DFT results

Formula; Space group; System; Functional; Remark; Density of states N(E) averaged over approximately EF ± 0.2 eV [states/eV per atom]; Spin polarization near EF [%]; Largest local magnetic moment (spin contribution) [μ_B]
Fe2Ir5Ni2; C2/m; (100) surface, 10.5 Å film; PBEsol; not the ground state; 1.506; -0.34; 2.820